First-principles data

Crystal & Symmetry & Method & Shear modulus [GPa] & Young's modulus [GPa] \\
\hline
patronite VS₄ & - & r2SCAN+rVV10 & 11 & 29 \\
α-AlF₃ & - & r²SCAN & 70 & 140 \\
Ca3NiSi6 & P-3m1 & PBEsol & 50 & 123 \\
La₆Cr₆O₁₇ & C2, #5 & r2SCAN+U & 92 & 233 \\
LuCr₂Mo₅O₁₂ & P1, #1 & r2SCAN+U & 73 & 194 \\
CaCu₂O₂ & I4₁/amd, #141 & r2SCAN+U+rVV10 & 35.4 & 94.7 \\
Na5BO4 & I222 & r²SCAN & 39 & 98 \\
CoGeS₃ & C222₁, #20 & r²SCAN & 25 & 62 \\